DFT results

rev-vdW-DF2//r2SCAN+rVV10 run on a-HfO2 (6.7 OH/nm²), reaction O-H* + HfCl4 → O-HfCl3* + HCl at a full inhibitor layer of CF3COOH (bound by CF3COOH + OH* → C2O2F3* + H2O; 4.2 per nm²), less one molecule per cell,, A = 1.19 nm² per cell (remark: not checked against measurements; one patch of a glass that a learned potential made) finished: ΔE, separated reactants → separated products = 0.61 eV